Calculated properties

crystal, symmetry, case, theory, remark, result, measured
TaAu, "P4/nmm, No. 129", -1.2% strain applied along the [100] axis, SCAN, -, electronic DOS in a window of about ±0.2 eV centered on the Fermi energy 0.738 states/eV per atom; avg. Fermi velocity vF 5.294 10⁵ m/s, -
RuRh₃, "P-6m2, No. 187", -, HSE, doubtful: it includes the strain energy of another functional's geometry, ΔHf 0.05 eV per atom, -
Li₂GaBSe₄, "I-4, No. 82", -, GGA-PBEsol, -, ΔHf -0.72 eV per atom, -
CaMg₅Se₆, "C2/m, No. 12", -, SevenNet-l3i5+D3(BJ) (machine-learned potential), -, cell volume per atom 20.9 Å³/atom, -
InGaPSb, Pmm2, -1.5% uniaxial strain along [100], CHGNet 0.3.0 (machine-learned potential), doubtful: it relaxed to a cell whose proportions differ from the given one's by over 8%, strain energy Es 0.556 meV atom⁻¹; uniaxial normal stress (compression negative) -0.401 GPa, -
palladium dioxide, "P-3m1, No. 164", -, DFT-LDA, doubtful: it relaxed to a cell whose proportions differ from the given one's by over 8%, static relative permittivity 14.3, -
Hf₂RuN₃, "Immm, No. 71", in the unit cell of Hf₂NbN₃, HSE03+SOC, -, electronic DOS in a window of about ±0.2 eV centered on the Fermi energy 0.205 states/eV per atom, -
GeScSbSe, "P3m1, No. 156", -, rVV10, doubtful: the gap is so narrow that the bands may be inverted, electron effective mass 1.28 mₑ, -
orthorhombic copper germanate, -, -1.5% strain applied along the [010] axis, HSE06+D3(BJ), not the ground state, minimum optical phonon frequency ω_min at the Γ point (imaginary modes negative) 56.99 cm-1, -
RhPt₅, "C2/m, No. 12", -, r²SCAN, -, cell volume per atom 15.0 Å³/atom, -
SnMo₂CGe₂, "I-4m2, No. 119", -, GGA-PBEsol, without LO-TO splitting, highest phonon wavenumber at q = 0 (without LO–TO splitting) 656 cm-1, -
ZnCdO2, P4/mmm, +1.2% uniaxial strain along [001], DFT-LDA, -, electronic DOS in a window of about ±0.2 eV centered on the Fermi energy 0.112 states/eV per atom, -
YHBr₂, "P6₃/mmc, No. 194", "(0001) plane strained biaxially by +2.4%, remaining dimensions unchanged", HSE06+D3, without LO-TO splitting, highest phonon wavenumber at q = 0 (without LO–TO splitting) 1026 cm-1, -
RbK₂I₃, "P-3m1, No. 164", -, r²SCAN, -, cell volume per atom 46.6 Å³/atom, -
RbLiHfF₆, "P312, No. 149", -, GGA-PBEsol, -, elastic stiffness coefficient c33 33.80 GPa; elastic stiffness coefficient c44 11.93 GPa; νH 0.300; longitudinal sound speed in the polycrystalline material 3.101 km s⁻¹; isotropic aggregate VS 1.657 km s⁻¹; θD from the mean sound velocity 213.7 K, -
calcium sulphide, "P6₃/mmc, No. 194", -, DD-PBE0, -, theoretical lowest direct bandgap 4.302 eV, CaS (Fm-3m): smallest direct gap = 5.3 eV